{"compound": "La2AgAl7", "space_group": "P4mm", "system": "neutral lanthanum vacancy (next to 16 Al), pure-element reservoirs, 40-atom supercell", "method": "PET-OMAD-S (machine-learned potential)", "energy of formation [eV]": 2.92}
{"compound": "VNi5In", "space_group": "P4/mmm", "system": "neutral vanadium-on-nickel antisite defect (10-fold site), pure-element reservoirs, 28-atom supercell", "method": "PET-OMat-S (machine-learned potential)", "energy of formation [eV]": 0.93}
{"compound": "LuScZrO5", "space_group": "Cmc2_1", "system": "neutral scandium vacancy, pure-element reservoirs, 32-atom supercell", "method": "r²SCAN+D3(BJ)", "remark": "doubtful: it includes the strain energy of another functional's geometry", "energy of formation [eV]": 14.69}
{"compound": "PdAu3Al", "space_group": "C2/m", "system": "neutral palladium-on-gold antisite defect (next to 4 Al, 8 Au and 1 Pd), pure-element reservoirs, 30-atom supercell", "method": "r2SCAN", "energy of formation [eV]": -0.74}
{"compound": "Ti6GeSi2", "space_group": "P31m", "system": "neutral titanium vacancy (4-fold site), pure-element reservoirs, 54-atom supercell", "method": "HSE06", "remark": "doubtful: it includes the strain energy of another functional's geometry", "energy of formation [eV]": 2.81}
{"compound": "V3W", "space_group": "P4/mmm", "system": "neutral W vacancy, 32-atom cell, W-rich", "method": "r2SCAN", "energy of formation [eV]": 3.46}
{"compound": "CsRb2MgBr5", "space_group": "Immm", "system": "neutral Br vacancy (next to 2 Mg), 36-atom cell, from the pure elements", "method": "SCAN+rVV10", "remark": "doubtful: it includes the strain energy of another functional's geometry", "energy of formation [eV]": 4.35}
{"compound": "Nb4Pt5Sn5", "space_group": "I-4", "system": "neutral Pt vacancy (8-fold site), 28-atom cell, from the pure elements", "method": "PBEsol", "energy of formation [eV]": 4.01}
{"compound": "MgPb3Sn2Te6", "space_group": "P-1", "system": "neutral tellurium vacancy (next to 2 Mg, 3 Pb and 1 Sn), pure-element reservoirs, 36-atom supercell", "method": "r2SCAN", "energy of formation [eV]": 2.27}
{"compound": "ordered PtS0.25Se1.75", "space_group": "P3m1", "system": "neutral selenium vacancy (site 4 of 7), pure-element reservoirs, 36-atom supercell", "method": "vdW-DF-C09", "remark": "doubtful: it includes the strain energy of another functional's geometry", "energy of formation [eV]": 2.04}
{"compound": "Sr2TiPd3As4", "space_group": "P-4m2", "system": "neutral Sr-on-Ti antisite, 40-atom cell, from the pure elements", "method": "LDA", "remark": "doubtful: it includes the strain energy of another functional's geometry", "energy of formation [eV]": -0.29}
{"compound": "HfPdSi", "space_group": "P31m", "system": "neutral silicon vacancy (next to 3 Hf and 6 Pd), pure-element reservoirs, 27-atom supercell", "method": "HSE06", "remark": "doubtful: it includes the strain energy of another functional's geometry", "energy of formation [eV]": 1.60}